With rev-vdW-DF2, we obtain for the reaction MoOCl4* + SiCl3* → MoOCl3* + SiCl4* on Si-terminated tetragonal MoSi2(112) (remark: this method missed its lab check; the surface itself rearranges; a lower path, on which other bonds change too, may exist; a much lower path may exist; further bonds break past the saddle) an activation energy relative to the separately adsorbed reactants of 1.90 eV. With HSE06-D3(BJ)//r2SCAN+rVV10, we obtain for the reaction O-[C3H9Si]* + MoO2Cl2 → O-MoOCl2(O[C3H9Si])* at a full inhibitor layer of (dimethylamino)trimethylsilane (bound by SiMe3(NMe2) + H* → SiC3H9* + C2H7N; 2.0 per nm²), less one molecule per cell, on (0001) surface of β-Si<sub>3</sub>N<sub>4</sub> with 6.0 OH and 6.0 NH groups per square nanometre (1.50 nm² cell) (remark: not checked against measurements; the slab has a lower form) a ΔE<sub>rxn</sub> (separated reactants → adsorbed products) of -0.48 eV. Calculations on polar orthorhombic (Pca21) Hf0.5Zr0.5O2 with Ti on 25% of the cation sites (stress-free, one quasi-random Hf12Zr12Ti8O64 cell, uniform polarization reversal with oxygen crossing the cation planes, through Pbcm) with DFT-PBEsol (remark: the same calculation in r2SCAN+rVV10 missed its lab check; real films switch at far lower fields) yield a forward-switching intrinsic E<sub>c</sub>, from the steepest gradient of the energy–polarization path of 13.1 MV/cm and a homogeneous-switching coercive field from the path's steepest slope, backward of 13.1 MV/cm. With HSE06 on r2SCAN geometries, we obtain for a Ga atom (neighbours O at 1.80, 1.81 and 1.84 Å; H at 1.70 Å; nearest metal Zn at 3.02 Å; 1.7 Å from the defect) at an O vacancy holding one H (charge -1; as H on metal; the missing O was bonded to 1 In, 1 Ga and 2 Zn; nearest metals Ga at 1.9 Å, Zn at 2.1 Å, In at 2.3 Å, Ga at 2.4 Å and Zn at 2.5 Å) in amorphous InGaZnO4 (cooled at 270 K/ps) (remark: such values missed their lab check; a learned potential made the glass; metals trap two of the electrons, and in HSE06 such forms are almost never as stable as charge +1) a C_Q(⁷¹Ga) of 16.2 MHz and an electric-field-gradient (EFG) asymmetry η of 0.84. Calculations on In at an Ru lattice site, (0001)⟨11-20⟩ edge dislocation, in ruthenium [P6<sub>3</sub>/mmc, No. 194] (Burgers vector 1/3⟨11-20⟩, line along ⟨1-100⟩, glide plane (0001), one defect per 9.3 Å of line) with DFT-PBEsol (remark: the same calculation in r2SCAN missed its lab check in other metals) yield a binding energy to the dislocation (positive = attractive) of 2.04 eV. Calculations on the elementary step HCN* + * → CH* + N* on TaSi<sub>2</sub>(10-12) with Si termination with r2SCAN+rVV10//rev-vdW-DF2 (remark: the same calculation in rev-vdW-DF2 missed its lab check) yield an activation energy (E<sub>a</sub>) relative to the adsorbed reactant state of 0.92 eV and a transition-state level on the energy profile, with the gas-phase reactant as zero of -1.30 eV. With harmonic transition-state theory on r2SCAN+rVV10//rev-vdW-DF2, we obtain for the reaction AlH2F* → AlHF* + H* on Rh(111) (remark: the same calculation in rev-vdW-DF2 missed its lab check on barriers; a bond is so stretched that an adsorbate may be little more than its pieces; the slab's lower magnetic state isn't used) a 300 °C reverse rate constant per site at unit coverages, log10(k/s⁻¹) of 12.8. Calculations on the gas-phase ion-pair formation e⁻ + Si(NMe2)3(OiPr) → Si(NMe2)3⁺ + OiPr⁻ + e⁻ with B2GP-PLYP-D3(BJ)//ωB97X-D3(BJ) (remark: not checked against measurements) yield a thermodynamic threshold energy at 0 K of 8.31 eV. Calculations on C on Ga's site in zinc-blende GaAs [F-43m] (charge +1, no free-carrier scattering, 1e20 defects/cm³) with PBEsol (partly with r2SCAN force constants) + T-matrix and Boltzmann transport (remark: the same calculation in r2SCAN missed its lab check on dopants that give free carriers) yield an average phonon-defect scattering rate at 0.5 THz due to the mass difference only of 0.0090 ns⁻¹, an average phonon-defect scattering rate at 1 THz due to the mass difference only of 0.16 ns⁻¹, an average phonon-defect scattering rate at 1.5 THz due to the mass difference only of 1.2 ns⁻¹, an average phonon-defect scattering rate at 2 THz due to the mass difference only of 6.3 ns⁻¹, an average phonon-defect scattering rate at 3 THz due to the mass difference only of 37 ns⁻¹ and an average phonon-defect scattering rate at 4 THz due to the mass difference only of 8.1 ns⁻¹. With scalar-relativistic r2SCAN, we obtain for a free pair of neutral sulfur and molybdenum atoms (lowest electronic state found, relative to the separate atoms) (remark: not checked against measurements) an interaction energy at a separation of 0.5 Å of 1246.0 eV, an interaction energy at a separation of 0.6 Å of 716.7 eV, an interaction energy at a separation of 0.7 Å of 441.2 eV, an interaction energy at a separation of 0.8 Å of 279.3 eV, an interaction energy at a separation of 0.9 Å of 176.4 eV and an interaction energy at a separation of 1 Å of 110.1 eV. Calculations on an O atom (bonded to 1 Ga and 2 Zn; 3.21 Å from the defect) at an O vacancy (charge +2; the missing O was bonded to 4 Zn; nearest metals Zn at 2.1 Å, Zn at 2.4 Å, Zn at 2.5 Å, Zn at 2.9 Å and Ga at 3.0 Å) in amorphous Ga-Zn-O with Ga:Zn = 1:2 with DFT-r2SCAN (remark: not checked against measurements; a learned potential made the glass; includes a lasting rearrangement of the glass; without the cell's charged background, about 0.2 eV higher per unit of positive charge; with the core hole its sign may differ) yield an initial-state O 1s binding energy relative to the average for oxygen in the defect-free film of -0.40 eV and an initial-state ΔBE(O 1s) vs. the same atom without the defect of 0.12 eV. Calculations on EtCpH adsorbed on Si-terminated CoSi2(111) (EtCpH: 1-ethylcyclopentadiene) with rev-vdW-DF2 yield a ΔE<sub>ZPE</sub> upon adsorption of 0.04 eV, an adsorbate net charge from Bader charge analysis of -1.18 e, a ΔΦ (after minus before adsorption) at one adsorbate per 1.12 nm² of -0.77 eV and a harmonic ν<sub>max</sub> of the adsorbate of 3059 1/cm. Calculations on CF<sub>3</sub>CHCHC(CF<sub>3</sub>)O on Al-terminated θ-CuAl<sub>2</sub>(001) with r2SCAN+rVV10//rev-vdW-DF2 (remark: the same calculation in rev-vdW-DF2 missed its lab check on binding energies) yield a ΔG of adsorption at 200 °C and a pressure of 10 Pa, harmonic adsorbate model of -1.96 eV, a ΔG of adsorption at 300 °C and a pressure of 10 Pa, harmonic adsorbate model of -1.64 eV and a ΔG of adsorption at 400 °C and a pressure of 10 Pa, harmonic adsorbate model of -1.32 eV. Calculations on the gas-phase reaction TaHF4 → TaF3 + HF with transition-state theory on CCSD(T)//PBE0-D3(BJ) (remark: not checked against measurements; the saddle lies below the separated products) yield a decadic logarithm of k∞ in s⁻¹ at a temperature of 200 °C of -16.3, a decadic logarithm of k∞ in s⁻¹ at a temperature of 300 °C of -11.0 and a decadic logarithm of k∞ in s⁻¹ at a temperature of 400 °C of -7.3. With B2GP-PLYP-D3(BJ)//ωB97X-D3(BJ), we obtain for gaseous Rh(C5Me5)(cod) (name: (1,5-cyclooctadiene)(pentamethylcyclopentadienyl)rhodium) (remark: not checked against measurements) a vertical ionisation energy (VIE) of 6.42 eV and a first adiabatic ionization energy of 6.13 eV. With unimolecular rate theory on CCSD(T)//PBE0-D3(BJ), we obtain for gaseous CHCCHCHCHO (10 Pa in 100 Pa of N2) (remark: the same calculation in ωB97M-V missed its lab check on main-group rates; faster routes may be missing) a log10 of the upper limit to the total single-step unimolecular decomposition rate in s⁻¹ at 100 °C of -32.8, a log10 of the upper limit to the total single-step unimolecular decomposition rate in s⁻¹ at 200 °C of -22.2, a log10 of the upper limit to the total single-step unimolecular decomposition rate in s⁻¹ at 300 °C of -15.3, a log10 of the upper limit to the total single-step unimolecular decomposition rate in s⁻¹ at 400 °C of -10.5 and a temperature at which the maximum estimate of the total one-step unimolecular dissociation rate reaches 0.01 s⁻¹ of 690 °C. Calculations on interstitial Cr in boron carbide [Cm, No. 8] (in the growth that favours it most, with chemical potentials relative to the elements of -0.74 eV for Cr) with r2SCAN with HSE06 band edges (remark: a lower state may be missing; the defect may not keep this charge in a larger cell; an unsure finite-size correction; not checked against measurements) yield a defect formation energy ΔH<sub>D</sub>,q (q = +4, E<sub>F</sub> = E<sub>V</sub>) of 3.26 eV. Calculations on the reaction Al(C2H5)3* → Al(C2H5)2* + C2H5* on Al/Ni-terminated NiAl(110) precovered with 3.0 (Cp) per nm² (1.64 nm² cell) with harmonic transition-state theory on RPBE//rev-vdW-DF2 (remark: may be too fast, as any rise to the separated fragments isn't counted; the reactant is unbound in this method, so this means little) yield a log10 k<sub>f</sub>(200 °C) in s⁻¹ of -13.2, a log10 k<sub>f</sub>(300 °C) in s⁻¹ of -9.0 and a log10 k<sub>f</sub>(400 °C) in s⁻¹ of -6.1. With DFT-HSE06, we obtain for interstitial Ca in silicon-I (charge +1, spin 1/2, about C3v symmetry, nucleus: Si with 4 Si at 2.34 to 2.50 Å and 1 Ca at 2.83 Å, 2.83 Å from the atom with the most spin, mean of 3 alike) (remark: probably depends on the cell's size) a ∫(ρ↑ − ρ↓) dV over the atom's Voronoi cell of 0.044 electrons, a PAW-sphere p spin population of the atom of 0.012 electrons and a d-orbital spin population in the atom's PAW sphere of 0.001 electrons. With DFT-r2SCAN, we obtain for Au substituting for Hf in ordered Hf<sub>0.5</sub>Zr<sub>0.5</sub>O<sub>2</sub> [Pc, No. 7] (polar orthorhombic phase, Hf and Zr in alternate (001) planes, charge -1) (remark: such values missed their lab check) an initial-state chemical shift of the oxygen 1s binding energy for one atom 2.8 Å from the centre of the defect, referenced to the perfect lattice of -0.61 eV, an initial-state chemical shift of the oxygen 1s binding energy for one atom 3.2 Å from the centre of the defect, referenced to the perfect lattice of -0.04 eV and an initial-state chemical shift of the oxygen 1s binding energy for one atom 3.6 Å from the centre of the defect, referenced to the perfect lattice of -0.13 eV. Calculations on interstitial H in titanium disilicide [Cmcm, No. 63] (under 1 bar of H2, if no compound forms) with DFT-r2SCAN (remark: not checked against measurements) yield a log₁₀ solubility of H (H/host atomic ratio) at 100 °C of -19.0, a log₁₀ solubility of H (H/host atomic ratio) at 400 °C of -12.0 and a log₁₀ solubility of H (H/host atomic ratio) at 800 °C of -8.8. Calculations on a free-standing (0001) nanofilm (thickness 2.16 nm) of tantalum nitride [P-6m2, No. 187] (15 atomic layers, both faces Ta-terminated, 300 K, current along [1-100]) with RPBE on rescaled r2SCAN geometries (remark: not checked against measurements; functionals differ widely on its moments) yield a conductance per unit width in the ballistic limit of 9.11 G₀/nm, an area-normalized ballistic conductance of 0.323 ×10¹⁵ S/m², a ballistic conductance per unit area normalised by its bulk value of 7.82 and a conductivity relative to bulk at the same constant relaxation time of 6.82. Calculations on dicarbonyl(methylcyclopentadienyl)(nitrosyl)molybdenum adsorbed on a full inhibitor layer of acetylacetone (enol) (bound by Hacac → C5H7O2* + ½ H2; 3.4 per nm²) on bare TiN(100) (1.78 nm² cell) with rev-vdW-DF2//r2SCAN+rVV10 (remark: not checked against measurements; its electronic state is in doubt) yield an E<sub>ads</sub> of the molecule (negative = bound) of -0.45 eV. With DFT-PBEsol, we obtain for Sn substituting for Si neighboring a Si vacancy in 4H-silicon carbide [P6<sub>3</sub>mc, No. 186] (in the lowest form on its migration path) (remark: a rival form or path lies close; the supercell may bias an open shell's anisotropy; not checked against measurements) a lowest principal elastic dipole moment at charge -2 and E<sub>F</sub> = E<sub>v</sub> (positive sign: defect expands the lattice) of 12.0 eV, an intermediate principal value of the force dipole tensor (elastic dipole, positive for dilation of the crystal) in the -2 charge state, E<sub>F</sub> at the valence band top of 13.5 eV and a maximum principal elastic dipole, charge -2, E<sub>F</sub> − E<sub>VBM</sub> = 0 (positive for expansion) of 25.4 eV.